Calculated properties

PBE0-D3(BJ) on r2SCAN+rVV10 geometries run on amorphous SiC:H with a hydrogen content of 42 at.% (simulation cell Si40C44H60), reaction Si-Si + NH3 → Si-NH2 + H-Si of one molecule with one Si-Si bond, at one 2.47 Å Si–Si bond selected for a low-lying TS, attacked centre linked to 3 C and 1 Si, leaving centre to 3 C and 1 Si with its back bonds at 101°, 110° and 119° to that bond (remark: barely checked against measurements; the glass is a bond-switching model; probably about 0.2 eV too low, to judge by coupled cluster on molecules) finished: transition-state energy (relative to the free gas and the empty glass) = 1.46 eV, activation barrier (from the molecule's lowest state beside the bond) = 0.82 eV